r2SCAN meta-GGA predicts that Ti6CO2 (21-31) in P-31m has a surface energy of 2.08 J/m2. r²SCAN+rVV10 predicts that TiCrN2 (10-17) in R-3m has a surface energy of 2.24 J/m2. r2SCAN meta-GGA gives aluminum niobate (001) in Pbcn a surface energy of 1.13 J/m2. r²SCAN+rVV10 predicts that BiTeSe (20-1) in C2/m has a surface energy of 0.21 J/m2. r2SCAN meta-GGA predicts that Zr5Tm (21-30) in P-62m has a surface energy of 1.70 J/m2. DFT (PBEsol) predicts that MgCu2SiTe4 (102) in I-42m has a surface energy of 0.40 J/m2. r²SCAN+rVV10 predicts that ScBiSe3 (10-1) in P21/m has a surface energy of 0.38 J/m2. r²SCAN+rVV10 predicts that the (210) surface of HgZn3S4 in Pmn21 has a surface energy of 0.54 J/m2. r2SCAN meta-GGA predicts that Ag5RhY6 (111) in Cmmm has a surface energy of 1.08 J/m2. r2SCAN meta-GGA gives Ga5Ag13 (101) in Pm a surface energy of 0.89 J/m2. r2SCAN meta-GGA predicts that Ga16Pd7Sc6 (111) in Fm-3m has a surface energy of 1.23 J/m2. r²SCAN+D4 predicts that As3Se4 (10-14) in R-3m has a surface energy of 0.23 J/m2. r2SCAN meta-GGA gives Pt7Ni (331) in Fm-3m a surface energy of 1.94 J/m2. r2SCAN meta-GGA predicts that the (110) surface of TiW7 in Im-3m has a surface energy of 3.37 J/m2. r2SCAN meta-GGA gives Cu2LaGe2 (104) in I4/mmm a surface energy of 1.13 J/m2. r2SCAN meta-GGA gives iron orthogermanate (100) in Fd-3m a surface energy of 1.09 J/m2. DFT-LDA gives CuMg2Li2 (11-20) in R-3m a surface energy of 0.93 J/m2. r²SCAN+rVV10 gives MoSr3O6 (11-20) in R-3 a surface energy of 0.97 J/m2. r2SCAN meta-GGA predicts that AlAcO3 (310) in Pm-3m has a surface energy of 1.76 J/m2. r2SCAN meta-GGA predicts that Al12Ac (310) in I4/mmm has a surface energy of 0.97 J/m2. r2SCAN meta-GGA predicts that RuCoSrO5 (13-4) in C2/c (remark: perhaps lowered by a distortion) has a surface energy of 1.06 J/m2. r2SCAN meta-GGA gives ordered Hg0.2Zn0.8Te0.2Se0.8 (152) in Imm2 a surface energy of 0.31 J/m2. r²SCAN+rVV10 predicts that OsY2C2 (101) in Pnma has a surface energy of 1.69 J/m2. r2SCAN meta-GGA gives Al2Nb3 (100) in P4/mbm a surface energy of 2.42 J/m2. r2SCAN meta-GGA predicts that NiMn3 (0001) in P63/mmc has a surface energy of 1.80 J/m2. r2SCAN meta-GGA gives the (210) surface of ZnAl2GeN4 in Pmn21 a surface energy of 2.14 J/m2. r2SCAN meta-GGA predicts that Al4RuTb2Si2 (001) in I4/mmm has a surface energy of 0.95 J/m2. r2SCAN meta-GGA gives the (11-23) surface of ferroelectric LiNbO3 in R3c a surface energy of 1.19 J/m2. r2SCAN meta-GGA gives Al9Ir2Sr (001) in I41/amd a surface energy of 1.01 J/m2. r2SCAN meta-GGA gives the (010) surface of Mg3Nb2O8 in C2/c a surface energy of 1.00 J/m2. r²SCAN+rVV10 predicts that PdLi2Sb (110) in F-43m has a surface energy of 0.93 J/m2. r²SCAN+rVV10 predicts that Ga2ZnGeN4 (110) in Pmn21 has a surface energy of 1.91 J/m2.